Computed values

tetragonal BaGeF<sub>4</sub> in No. 123 was studied in DFT-r2SCAN, where its reciprocal of the direction-averaged inverse hole effective mass equals 2.208 m0.